Calculated properties

Calculations on HfS2 in P21/c with PET-MAD-S 1.6 (machine-learned potential) yield a lowest optical phonon at the zone centre (negative if imaginary) of 62.98 cm⁻¹.